{"formula": "AlAu6Pd2", "sg": "No. 12", "case": "(1 0 0) face, 7.0 Å slab", "xc": "DFT (PBEsol)", "electron work function [eV]": 5.06}
{"formula": "ZrTiAs2Te2", "sg": "Imm2", "case": "(100) surface, 5.4 Å film", "xc": "DFT-LDA", "remark": "doubtful: it includes the strain energy of another functional's geometry", "specific surface energy [J/m²]": 1.22}
{"formula": "Hf3Zr4TiN8", "sg": "R-3m", "case": "Cl substituting for N (next to 3 Hf and 3 Zr), 1 in 16", "xc": "r2SCAN+SOC", "remark": "doubtful: it includes the strain energy of another functional's geometry", "substitutional energy [eV]": 4.97}
{"formula": "Ru2Ir2CuAl3", "sg": "R-3m", "case": "(11-20) surface, 4.2 Å film", "xc": "DFT (r2SCAN)", "mean nearest-neighbour distance [Å]": 2.453, "height difference between the highest and lowest nuclei in the film [Å]": 3.161, "shortest interatomic contact [Å]": 2.293}